First-principles data

We ran HSE06-D3(BJ)//r2SCAN+rVV10 on the reaction O-H* + Ti(OiPr)4 → O-Ti(OiPr)3* + iPrOH (first ligand exchange) on hydroxyl-covered α-Al$_{2}$O$_{3}$(0001) surface bearing 15.3 bridging OH groups nm⁻² (surface cell area 1.37 nm²) (remark: r2SCAN+rVV10 missed its lab check on barriers) and found that its E$_{a}$ (relative to the adsorbed state) is 0.98 eV, its transition-state energy relative to the separated reactants is -0.79 eV, its backward barrier from the adsorbed products is 1.17 eV and its overall kinetic barrier for reaction and desorption (largest cumulative climb between any state and a later one) is 0.98 eV.

When the etch step CHF3(g) → CHF2 (on 1 O) + F (on 2 In) (CHF3 breaking its C-F bond) on clean bixbyite In$_{2}$O$_{3}$(111) surface (1.78 nm² supercell) is calculated with rev-vdW-DF2//r2SCAN+rVV10 (remark: not checked against measurements), the forward barrier from the adsorbed state is 1.70 eV, the transition-state energy relative to the separated reactants is 1.24 eV, the reverse barrier is 3.17 eV and the overall energy barrier (largest rise from any state to a later one) is 1.70 eV.

We ran ωB97M-V//r2SCAN+rVV10 on the reaction Zn-O-H* + HfCl4 → Zn-O-HfCl3* + HCl (next cycle's ligand exchange; following O-H* + ZnMe2 → O-ZnMe* + CH4 and then O-ZnMe* + H2O → O-Zn(OH)* + CH4; the grafted Zn is bonded to one O and one OH of the surface) on α-cristobalite SiO2(101) with 4.9 single silanols per nm² (1.63 nm² cell) (remark: r2SCAN+rVV10 missed its lab check on barriers) and found that its E$_{a}$ (relative to the adsorbed state) is 1.52 eV, its transition-state energy relative to the separated reactants is -0.52 eV, its backward barrier from the adsorbed products is 0.15 eV and its overall kinetic barrier for reaction and desorption (largest cumulative climb between any state and a later one) is 1.62 eV.

When the reaction F* + H* → HF(g) (recombinative desorption) at the two atoms of one dimer (Si-F and Ge-H) on otherwise clean Si(001)-2×1 (2.36 nm² surface cell) is calculated with RPBE//r2SCAN+rVV10 (remark: r2SCAN+rVV10 missed its lab check on barriers), the reaction barrier is 2.22 eV, the backward activation energy from the adsorbed product complex is 0.20 eV and the overall kinetic barrier (largest E$_{later}$ − E$_{earlier}$ over all pairs of states, counting desorption) is 2.22 eV.

We ran HSE06-D3(BJ)//r2SCAN+rVV10 on the etch step (*N)2ZrF2 + H2O(g) → (*N)ZrF2(OH) + *NH (H2O breaking the Zr-N back bond; once the site has reacted with 1 HF; Zr in place of the reacting Si atom; the site also has a dative bond to *NH; the site also has a dative bond to *NH2) on β-Si$_{3}$N$_{4}$(0001) surface with 6.0 NH$_{2}$ groups and 6.0 NH groups per nm² (1.50 nm² supercell) (remark: r2SCAN+rVV10 missed its lab check on barriers) and found that its forward barrier from the adsorbed state is 1.38 eV, its transition-state energy relative to the separated reactants is 0.77 eV and its reverse barrier is 1.34 eV.

We ran RPBE//r2SCAN+rVV10 on the reaction Mo(MeCp)(CO)2(NO) → Mo(MeCp)(CO)(NO)* + CO* (Mo(MeCp)(CO)2(NO) = dicarbonyl(methylcyclopentadienyl)(nitrosyl)molybdenum) on clean Cu(111) surface (0.88 nm² surface unit cell) (remark: r2SCAN+rVV10 missed its lab check on barriers; a lower path may exist; the saddle may be that of another motion) and found that its activation energy E$_{a}$ referenced to the adsorbed state is 0.11 eV and its transition-state energy relative to the separated reactants is 1.30 eV.

We ran r2SCAN on r2SCAN+rVV10 geometries on the reaction Si-O + NH3 → Si-NH2 + H-O of one molecule with one Si-O bond in glassy Al$_{2}$SiO$_{5}$ (one site selected for a low-lying product, d(Si–O) = 1.6 Å, ∠Si–O–Al = 156°, attacked Si with 4 O neighbors, leaving O with 1 Si and 1 Al) (remark: barely checked against measurements; a learned potential made the glass; other bonds change too; probably about 0.2 eV too low, to judge by coupled cluster on molecules; the search is unsure in glasses with a metal; the highest of 3 saddles; includes the molecule's move from another atom, where it may react more easily; a higher saddle may lie on the way) and found that its activation energy E$_{a}$ from the lowest-energy pre-reaction state at the bond is 2.29 eV.

When the etch step *WF5 + *F → WF6(g) (the W is an adatom, and takes F from the terrace) on W(110) with a terrace F density of 8.0 per nm² (surface unit cell of 1.13 nm²) is calculated with rev-vdW-DF2//r2SCAN+rVV10 (remark: not checked against measurements; a higher saddle may lie on the way), the forward activation energy is 1.54 eV, the backward barrier from the adsorbed product state is 0.08 eV and the overall barrier height with desorption, max(E$_{j}$ − E$_{i}$) for state j after state i is 2.55 eV.

When the reaction O-H* + SiH3(NiPr2) → O-SiH3* + HNiPr2 (first ligand exchange) on Ge(100)-(2×1) with one OH and one H per dimer, all OH on the same side of the dimer row (surface cell area 1.28 nm²) is calculated with HSE06-D3(BJ)//r2SCAN+rVV10 (remark: r2SCAN+rVV10 missed its lab check on barriers; a higher saddle may lie on the way), the E$_{a}$ (relative to the adsorbed state) is 0.53 eV and the transition-state energy relative to the separated reactants is -0.23 eV.

When the reaction Cl* + H* → HCl(g) (recombinative desorption) at the two atoms of one dimer (Si-Cl and Si-H) on Si$_{0.25}$Ge$_{0.75}$(001)-(2×1) with H background coverage around the reaction site (surface cell area 2.51 nm²) is calculated with rev-vdW-DF2//r2SCAN+rVV10 (remark: r2SCAN+rVV10 missed its lab check on barriers; one random arrangement of the alloy), the activation energy barrier (E$_{a}$) is 2.44 eV, the backward barrier from the adsorbed products is 0.00 eV and the overall kinetic barrier for reaction and desorption (largest cumulative climb between any state and a later one) is 2.70 eV.

When the etch step (*Si)2(*SiH)Si(NH2) + HF(g) + H2O(g) → (*Si)2SiF(NH2) + *SiH2 + H2O(g) (HF breaking the Si-Si dimer bond, with H2O as the proton's relay) on Si(100)-(2×1) surface with one NH$_{2}$ and one H per dimer (all NH$_{2}$ on the same side of the dimer row) (1.18 nm² supercell) is calculated with RPBE//r2SCAN+rVV10 (remark: r2SCAN+rVV10 missed its lab check on barriers), the forward barrier from the adsorbed state is 2.10 eV, the transition-state energy relative to the separated reactants is 1.51 eV and the backward barrier from the surface-bound products is 2.43 eV.

When the reaction [C4H9S]* + TiCl4 → Cl* + [C4H9S]TiCl3 at a full inhibitor layer of butanethiol (bound by BuSH → C4H9S* + ½ H2; 5.6 per nm²), less one molecule per cell, on clean TiN (100) facet (1.78 nm² surface unit cell) is calculated with rev-vdW-DF2//r2SCAN+rVV10 (remark: not checked against measurements; from a constrained structure, not a true saddle; its electronic state is in doubt; the reference layer relaxed to a lower form), the activation energy E$_{a}$ referenced to the adsorbed state is 1.27 eV.

We ran optB88-vdW//r2SCAN+rVV10 on the reaction O-H* + Ru(EtCp)(NC4H4) → O-Ru(NC4H4)* + EtCpH (Ru(EtCp)(NC4H4) = (ethylcyclopentadienyl)(pyrrolyl)ruthenium) on amorphous HfO$_{2}$ with 6.7×10¹⁴ OH/cm² (1.19 nm² surface unit cell) (remark: r2SCAN+rVV10 missed its lab check on barriers; one patch of a glass that a learned potential made) and found that its activation energy E$_{a}$ referenced to the adsorbed state is 2.27 eV and its transition-state energy relative to the separated reactants is 0.30 eV.

We ran HSE06-D3(BJ)//r2SCAN+rVV10 on the ligand transfer F* + SiCl4 → Cl* + SiFCl3, which hands Cl to a top Zn atom (originally bonded to 5 F) on ZnF$_{2}$ (110) surface (surface unit cell of 1.65 nm²) (remark: r2SCAN+rVV10 missed its lab check on barriers) and found that its activation energy E$_{a}$, referenced to the adsorbed state is 0.65 eV, its transition-state energy relative to the separated reactants is -0.11 eV, its backward barrier from the adsorbed product state is 0.85 eV and its overall barrier height with desorption, max(E$_{j}$ − E$_{i}$) for state j after state i is 0.65 eV.

When the reaction Si2H6(g) → SiH3* + SiH3* (dissociative adsorption; SiH3 goes to the In atom and SiH3 to the P atom) at two top atoms that surface each other across a trough (bare In and bare P) on clean InP(110) (1.47 nm² cell) is calculated with HSE06-D3(BJ)//r2SCAN+rVV10 (remark: r2SCAN+rVV10 missed its lab check on barriers), the forward barrier from the adsorbed state is 0.81 eV, the transition-state energy relative to the separated reactants is 0.01 eV, the reverse barrier is 0.86 eV and the overall energy barrier (largest rise from any state to a subsequent one) is 0.81 eV.

We ran optB88-vdW//r2SCAN+rVV10 on the reaction Ru(C6H6)(chd) → Ru(C6H6)* + chd (Ru(C6H6)(chd) = (benzene)(1,3-cyclohexadiene)ruthenium) on amorphous MoO$_{3}$ with 4.1 OH/nm² (model of the native oxide on Mo) (1.46 nm² surface unit cell) (remark: r2SCAN+rVV10 missed its lab check on barriers; a lower path may exist; from a constrained structure, not a true saddle; one patch of a glass that a learned potential made) and found that its activation energy E$_{a}$ referenced to the adsorbed state is 1.67 eV and its transition-state energy relative to the separated reactants is -0.25 eV.